Simulation summary

compound  symmetry  system  method  remark  result
Cl-covered α-cristobalite SiO2(101) (Cl coverage 4.9 nm⁻²)  -  reaction Cl* + aniline → NHPh* + HCl, cell footprint 1.63 nm²  ωB97M-V//r²SCAN+rVV10  r2SCAN+rVV10 missed its lab check on barriers  Ea from the adsorbed state 1.05 eV; ETS − E(separated reactants) 0.58 eV
monoclinic HfO2  P21/c  Sn on Hf's site, charge +1, spin 1/2, about C1 symmetry, nucleus: Sn with 7 O at 2.03 to 2.33 Å, part of the defect, 2.16 Å from the atom with the most spin  r²SCAN on HSE06 geometries  the isotropic part lacks core polarization  isotropic ¹¹⁹Sn hyperfine coupling constant A_iso 138 MHz; axial component b of the tin-119 hyperfine tensor (A∥ = A_iso + 2b) 4.41 MHz
otherwise H-covered Si(110)  -  loss peak (mostly the Si-H stretch of SiH bonded to three Si) in the infrared difference spectrum (after less before, reacting groups only, field normal to the surface, 20 cm-1 line width) of the step SiH2Cl2(g) → SiH2Cl* + Cl* (at two bonded surface atoms (bare Ge and bare Ge)), 1.3 nm² cell  r²SCAN+rVV10  the product may have lower forms  harmonic wavenumber 2140 1/cm
adsorbed CO layer on Mo–N-terminated β-phase Mo2N(001)  -  1.08 nm² of surface per periodic cell  rev-vdW-DF2  the surface itself rearranges; a forced packing, past saturation  φ (coverage 16.7 nm⁻²) 5.92 eV; Δq_Bader per adsorbate (mean, negative for electron gain) at 16.7 nm⁻² -0.59 e
pristine molybdenum (110) substrate  -  N atom (bonded to 3 H, and to Mo of the surface) of intact adsorbed NH3, at a coverage of 0.89/nm²  PBEsol ΔSCF on r²SCAN+rVV10 geometries  -  nitrogen 1s electron binding energy below the Fermi level after calibration against a single experimental peak 400.06 eV
missing gallium atom with added H near the interface of amorphous HfO2 on amorphous InGa3Zn2O8  -  3.0 Å into the a-InGa3Zn2O8 from interface 1  HISS  one site in one model; the defect moves or rebonds away from this site; includes a wider rearrangement of the stack; the passivant doesn't stay bonded at the defect; an unsure charge correction; not checked against measurements  energy gain on capture of a free H atom (positive if bound), Fermi level at the a-InGa3Zn2O8 valence band maximum 7.51 eV
a free-standing (101) film of 6 cation layers cut from tetragonal (P42/nmc) HfO2  -  indexed on a 3.6 × 3.6 × 5.2 Å cell, 1×2 cell, bare, doped with 2 Al for Hf and 1 O vacancy per 89 Å² cell, dopants in the outermost cation layer  r²SCAN on r²SCAN+rVV10 geometries  the same calculation in r2SCAN+rVV10 missed its lab check; the doped film is only metastable with the dopants in the middle  Al segregation energy ΔE_seg (mid-film reference, negative when energetically preferred) -0.617 eV per Al
low-density amorphous structure of InGaZnO4 at 5.24 grams per cubic centimetre  -  In atom (neighbours O at 2.12, 2.25, 2.26 and 2.38 Å; nearest metal Zn at 2.96 Å; 2.42 Å from the defect) with the most spin in its sphere at an O vacancy holding one H (charge 0; as H on metal; the missing O was bonded to 2 In and 2 Zn; nearest metals In at 2.1 Å, Zn at 2.4 Å, In at 2.4 Å, Zn at 2.6 Å and Ga at 4.1 Å)  LAK on r²SCAN geometries  not checked against measurements; a learned potential made the glass; the isotropic part lacks core polarization; this form is never the stable one in HSE06  ¹¹⁵In hyperfine tensor average (Axx + Ayy + Azz)/3 5376 MHz; ¹¹⁵In hyperfine interaction along the principal axis of weakest coupling 5291 MHz; intermediate-magnitude principal value of the ¹¹⁵In hyperfine tensor 5300 MHz; principal hyperfine parameter Aii of ¹¹⁵In (largest in magnitude) 5535 MHz
gaseous Ga(nBu)Cl2  -  -  PBE0-D3(BJ)  -  R(Ga-C), central atom-ligand 1.943 Å; R(Ga-Cl), central atom-ligand 2.137 Å; intrinsic atomic orbital charge on the central Ga 0.82 e; atoms-in-molecules (AIM) charge of the central Ga atom 1.47 e
a-Si3N4 surface bearing 4.3 NH2 groups and 4.3 NH groups per nm²  -  reaction N-H* + IiPr → N* and (IiPr·H)* (IiPr = 1,3-diisopropylimidazol-2-ylidene), A = 2.33 nm², P = 10 Pa  transition-state theory on rev-vdW-DF2//r²SCAN+rVV10  this method missed its lab check on sticking probabilities; its edge-sharing tetrahedra may be unusually reactive; one patch of a glass that a learned potential made; the product can fall back, so it assumes a further step that takes 1 s; the slab has a lower form  log10 of the net turnover frequency in s⁻¹ at 150 °C, neglecting competing reactions -6.6; log10 of the net turnover frequency in s⁻¹ at 250 °C, neglecting competing reactions -8.0; log10 of the net turnover frequency in s⁻¹ at 350 °C, neglecting competing reactions -9.0; log10 of the net turnover frequency in s⁻¹ at 450 °C, neglecting competing reactions -9.6
reaction cyclo[C(CH2CH3)(SiCl)CHCHCHCH]* → cyclo[C(CH2CH3)(Si)CHCHCHCH]* + Cl* on Ni/Si-terminated NiSi(010) (axes b < a < c)  -  -  optB88-vdW//rev-vdW-DF2  not checked against measurements  surface reaction energy ΔE, each adsorbate in its own cell 0.04 eV
a-TiO2 with a surface OH coverage of 4.1 per nm²  -  reaction [C2H3O2]* + Hf(NMe2)4 → NMe2* + [C2H3O2]Hf(NMe2)3* (Hf(NMe2)4 = tetrakis(dimethylamido)hafnium) at a full inhibitor layer of acetic acid (bound by AcOH + OH* → C2H3O2* + H2O; 4.1 per nm²), less one molecule per cell,, cell footprint 1.46 nm²  rev-vdW-DF2//r²SCAN+rVV10  not checked against measurements; one patch of a glass that a learned potential made; other bonds change too  reaction energy with the products still adsorbed, referenced to the separated reactants -1.00 eV
gaseous Ru(allyl)Br(CO)3  -  name: (allyl)bromotricarbonylruthenium  ωB97M-V//ωB97X-D3(BJ)  -  Ru 4d character of the excess-electron orbital in the rearranged anion 40 %; C 2p character of the excess-electron orbital in the rearranged anion 25 %; C 2s character of the excess-electron orbital in the rearranged anion 12 %; O 2p character of the excess-electron orbital in the rearranged anion 8 %; Br 4p character of the excess-electron orbital in the rearranged anion 7 %; contribution from outside the free atoms' occupied shells to the added electron's orbital in the rearranged anion 7 %
native copper oxide modeled as Cu2O(100) with 5.6 bridging OH nm⁻²  -  MoCl5 adsorbed on a full inhibitor layer of (dimethylamino)trimethylsilane (bound by SiMe3(NMe2) + H* → SiC3H9* + C2H7N; 2.8 per nm²), less one molecule per cell,, cell footprint 1.43 nm²  transition-state theory on optB88-vdW//r²SCAN+rVV10  not checked against measurements; with estimated vibrations  Arrhenius Ea for molecular desorption at 400 °C 1.81 eV; log10 of the rate coefficient for molecular desorption in s⁻¹ at 250 °C -0.8; log10 of the rate coefficient for molecular desorption in s⁻¹ at 400 °C 3.1; log10 of the rate coefficient for molecular desorption in s⁻¹ at 550 °C 5.5
F⁻ + MnOF⁺ ion-pair channel of gas-phase MnOF2 under electron impact  -  -  PBE0-D3(BJ)//ωB97X-D3(BJ)  not checked against measurements  thermodynamic threshold (T = 0 K) 11.11 eV
I⁻ + MgI⁺ ion-pair channel of gas-phase MgI2 under electron impact  -  -  B2GP-PLYP-D3(BJ)//ωB97X-D3(BJ)  not checked against measurements  thermodynamic threshold (T = 0 K) 7.85 eV
the gas-phase ion-pair formation e⁻ + HfClBr2 → HfClBr⁺ + Br⁻ + e⁻  -  -  B2GP-PLYP-D3(BJ)//ωB97X-D3(BJ)  not checked against measurements  thermodynamic threshold (T = 0 K) 8.72 eV
the gas-phase dissociative ionization e⁻ + SnMe3(iPr) → SnMe3 + iPr⁺ + 2 e⁻  -  -  B2GP-PLYP-D3(BJ)//ωB97X-D3(BJ)  not checked against measurements  thermodynamic threshold (T = 0 K) 9.98 eV
amorphous mixed oxide of indium, gallium and zinc in the atomic proportions 4:2:3  -  Zn atom (bonded to 4 O at 1.91 to 2.10 Å), undefected host, quenched structure no. 3  DFT-r2SCAN  such values missed their lab check; a learned potential made the glass  ⁶⁷Zn quadrupolar coupling constant C_Q -25.1 MHz; quadrupolar asymmetry 0.57
ZnO  -  Zn monovacancy adjacent to Zn-site Al, charge +1, spin 1, about Cs symmetry, nucleus: Zn with 4 O at 1.94 to 2.00 Å, 2.0 Å from the atom with the most spin, mean of 2 alike, the higher in isotropic coupling's size of 2 such  PBEsol on HSE06 geometries  -  quadrupole coupling constant of ⁶⁷Zn 11.5 MHz; net unpaired spin inside the atomic Voronoi polyhedron 0.018 electrons
an isolated pair of neutral B and I atoms  -  lowest electronic state found, relative to the separate atoms  scalar-relativistic r²SCAN  not checked against measurements  interaction potential at an internuclear distance of 1.1 Å 39.09 eV; interaction potential at an internuclear distance of 1.2 Å 24.63 eV; interaction potential at an internuclear distance of 1.3 Å 14.66 eV; interaction potential at an internuclear distance of 1.4 Å 7.899 eV; interaction potential at an internuclear distance of 1.5 Å 3.401 eV; interaction potential at an internuclear distance of 1.6 Å 0.459 eV
the gas-phase dissociation InH(OMe)2 → In(OMe)2 + H  -  -  B2GP-PLYP-D3(BJ)//ωB97X-D3(BJ)  not checked against measurements  bond dissociation energy at 0 K 2.77 eV
amorphous Al2O3 on amorphous InGaZn4O7  -  O atom (bonded to 3 Al at 1.82 to 1.96 Å; 4.5 Å from the defect's centre; 5.3 Å into the amorphous Al2O3 from the interface) at an O vacancy (charge 0; 5.1 Å into the amorphous Al2O3 from the interface) in a stack  r²SCAN ΔSCF on HSE06 geometries  atoms' shifts narrowly missed their lab check; one small model of the interface  EB(O 1s, with defect) − EB(O 1s, same atom without defect) -0.03 eV
the gas-phase reaction CoO → Co + O  -  -  a collision-limit estimate on ωB97M(2)//PBE0-D3(BJ) with Lindemann falloff  not checked against measurements  log₁₀ kub (s⁻¹), upper bound at T = 300 °C and p(N2) = 100 Pa -30.8